K5PPo [P4/mmm] by r²SCAN+rVV10 shifted to the HSE06 gap => theoretical energy difference ΔE (absorption onset minus band gap) 0.14 eV, optical absorption edge at 10 μm⁻¹ (direct transitions only) 2.27 eV, 589 nm absorption coefficient due to k-conserving transitions 8.2 per μm, ideal solar cell efficiency for a 0.5 μm thick absorber with direct absorption only 22.0 %
GdRe₄Si₂ [Pnnm] by r2SCAN meta-GGA => g(EF) 0.37 per eV per atom
Tm₄Zr₃O₁₂ [P1̄] by r2SCAN meta-GGA => atomic volume 13 A^3/atom
CsAgZnS₂ [Cmme] by r²SCAN+rVV10 => NN Ag–S separation 2.37 Å, NN Zn–S separation 2.37 Å, NN Cs–S separation 3.55 Å
Cs3VS4 [Pnma] by r²SCAN + SOC => energy separation of the spin-split valence bands 0.00 meV, linear-in-k valence-band spin-splitting parameter 0.00 eV Å, conduction-electron spin splitting 0.00 meV, linear spin-splitting coefficient of the conduction band 0.00 eV Å
HfPSe [Immm] by r2SCAN meta-GGA => plasma energy 1.47 eV, √⟨v_F²⟩ 3.48 ×10⁵ m/s, product of resistivity and mean free path 91.1 ×10⁻¹⁶ Ω m², lowest Drude plasma frequency 0.73 eV, max. plasma freq. 2.28 eV, best-axis ρλ 42.2 ×10⁻¹⁶ Ω m²
Cu₂HgGeTeS₃ [Cm] by r2SCAN meta-GGA => Ge NQCC (absolute value) 7.22 MHz, highest pure quadrupole resonance frequency of germanium 1.20 MHz, zz component of the Te electric-field-gradient tensor in its principal axis system 42.0 ×10²¹ V/m², quadrupole asymmetry parameter for tellurium 0.94
Pu3Au4Al2 [C2/m] by r2SCAN meta-GGA => n(Al 3p) per atom summed over filled states 2.1, occupied Al 3p band centre relative to EF -3.00 eV
La4Bi2SbSe [P2/m] by r²SCAN+rVV10 => mean Bader charge on lanthanum atoms 1.57 e, mean Bader charge on bismuth atoms -1.58 e, mean Bader charge on antimony atoms -1.67 e, mean Bader charge on selenium atoms -1.44 e
C₅H₁₁NO [Fdd2] by r²SCAN+rVV10 shifted to the HSE06 gap => real part of the refractive index for E ∥ a at 589 nm 1.59, refractive index at 589 nm for light polarized along b 1.60, RI at 589 nm (along c) 1.59
Rb₃Pb₂SnCl₉ [P3̄m1], Sn-119 Mossbauer data by r²SCAN+rVV10 => Sn IS vs. CaSnO₃ or SnO₂ 4.25 mm/s, QS(Sn) 0.13 mm/s, zz component of the Sn electric-field-gradient tensor in its principal axis system -1.61 ×10²¹ V/m², quadrupole asymmetry parameter for tin 0.00
Na₃V(BO₃)(PO₄) [P2₁/m] by r²SCAN+U => electron effective mass 12.00 m_0
C₄H₅O₃F₃ [P1̄] by HSE06 hybrid DFT => theoretical band-gap energy 6.8 eV
Y₄Pd₁₂Si [Im3̄m] by r2SCAN meta-GGA => heat of formation -0.9 eV per atom
Y₂AuZn₁₆ [R3m] by r2SCAN meta-GGA => g(EF) 0.26 per eV per atom
V₂PdN [R3m] by r2SCAN meta-GGA => lightness in the CIE L*a*b* color space 84, a* coordinate in CIELAB color space 0.00, CIELAB b* (+ yellow, − blue) 2, chroma C* 2